Calculated properties

ωB97M-V//r²SCAN+rVV10 run on am-HfO₂ with 6.7 F per nm² of surface, reaction Hf(C2H5)* + F* + Zn(C2H5)2(g) → Hf(C2H5)2* + ZnF(C2H5)(g) at a top Hf atom (originally bonded to 5 F and 1 O), 1.19 nm² supercell (remark: not checked against measurements; a state may be metastable; one patch of a glass that a learned potential made; the surface is metastable, as it has a lower form) finished: reaction energy of the ligand's uptake = 1.38 eV
r²SCAN+rVV10 run on amorphous HfF4, reaction Hf* + F* + SiCl4(g) → HfCl* + SiFCl3(g) at a top Hf atom (originally bonded to 6 F), 1.39 nm² cell (remark: not checked against measurements; one site of one small amorphous model) finished: reaction energy of the ligand's uptake = -0.36 eV
HSE06-D3(BJ)//r²SCAN+rVV10 run on pristine α-Al₂O₃(0001), reaction Al(Me2amd)2* + H(Me2amd)(g) → Al(Me2amd)3* + H* (on O) (Me2amd = N,N'-dimethylacetamidinate) at a top Al atom (originally bonded to 3 O), 1.37 nm² supercell (remark: not checked against measurements; a state may be metastable) finished: reaction energy of the ligand's uptake = 0.07 eV
ωB97M-V//r²SCAN+rVV10 run on fluorine-terminated bixbyite-type In₂O₃(111) with a F surface density of 3.4 nm⁻², reaction In(acac)2* + F* + Hacac(g) → In(acac)3* + HF(g) at a top In atom (originally bonded to 3 O and 3 F), 1.78 nm² supercell (remark: not checked against measurements; a state may be metastable) finished: reaction energy of the ligand's uptake = 0.43 eV
r²SCAN+rVV10 run on bare (10-10) surface of wurtzite ZnO, reaction Zn(HCOO)* + HCOOH(g) → Zn(HCOO)2* + H* (on O) at a top Zn atom (originally bonded to 3 O), 1.34 nm² supercell (remark: not checked against measurements; a state may be metastable) finished: reaction energy of the ligand's uptake = -1.73 eV
RPBE//r²SCAN+rVV10 run on fluorinated β-Ga2O3(010), with 11.6 F per nm², reaction GaCl* + F* + HCl(g) → GaCl2* + HF(g) at a top Ga atom (originally bonded to 3 F and 2 O), 1.37 nm² cell (remark: not checked against measurements; a state may be metastable; the surface is metastable, as it has a lower form) finished: reaction energy of the ligand's uptake = 0.09 eV
HSE06-D3(BJ)//r²SCAN+rVV10 run on α-AlF3(01-12) at its fivefold site, reaction Al(hfac)2* + F* + Hhfac(g) → Al(hfac)3* + HF(g) at a top Al atom (originally bonded to 5 F), 1.92 nm² cell (remark: not checked against measurements; a state may be metastable) finished: reaction energy of the ligand's uptake = 1.04 eV
HSE06-D3(BJ)//r²SCAN+rVV10 run on amorphous-phase AlOF, reaction Al(C2H5)2* + F* + Zn(C2H5)2(g) → Al(C2H5)3* + ZnF(C2H5)(g) at a top Al atom (originally bonded to 4 F and 2 O), rebuilt surface geometry, in-plane cell area 1.39 nm² (remark: not checked against measurements; a state may be metastable; one site of one small amorphous model) finished: reaction energy of the ligand's uptake = 3.05 eV
ωB97M-V//r²SCAN+rVV10 run on six-coordinated surface site of ScF₃(100), reaction ScCl* + F* + SiCl4(g) → ScCl2* + SiFCl3(g) at a top Sc atom (originally bonded to 6 F), 1.62 nm² supercell (remark: not checked against measurements) finished: reaction energy of the ligand's uptake = -0.49 eV
RPBE//r²SCAN+rVV10 run on (101) facet of anatase TiO₂, fluorinated with 10.3 F per nm², reaction Ti(CH3)3* + F* + Al(CH3)3(g) → Ti(CH3)4* + AlF(CH3)2(g) at a top Ti atom (originally bonded to 4 O and 2 F), 1.16 nm² supercell (remark: not checked against measurements; a state may be metastable) finished: reaction energy of the ligand's uptake = -0.17 eV
r²SCAN+rVV10 run on LaF₃(0001), reaction La(acac)* + F* + Sn(acac)2(g) → La(acac)2* + SnF(acac)(g) at a top La atom (originally bonded to 9 F), 1.33 nm² supercell (remark: not checked against measurements; a state may be metastable) finished: reaction energy of the ligand's uptake = -0.12 eV
HSE06-D3(BJ)//r²SCAN+rVV10 run on β-ZrF4(100), reaction Zr(acac)3* + F* + Hacac(g) → Zr(acac)4* + HF(g) at a top Zr atom (originally bonded to 6 F), 1.54 nm² cell (remark: not checked against measurements; a state may be metastable; crowded by its periodic images) finished: reaction energy of the ligand's uptake = 0.85 eV